Q: What does DFT (r2SCAN) give for Mo6Nb5Sc (Immm)?
A: The Re(ε) at 633 nm is -4.0 and the imaginary permittivity ε″ at 633 nm is 19.

Q: What does DFT (r2SCAN) give for NiRh2 (Immm)?
A: The Re(ε) at 633 nm is -28 and the imaginary permittivity ε″ at 633 nm is 32.

Q: What does DFT (r2SCAN) give for ScTi2Ni4Ge4 (Immm)?
A: The Re(ε) at 633 nm is 8.0 and the imaginary permittivity ε″ at 633 nm is 24.

Q: What does DFT (r2SCAN) give for YCeP2 (R-3m)?
A: The Re(ε) at 633 nm is 9.7 and the imaginary permittivity ε″ at 633 nm is 12.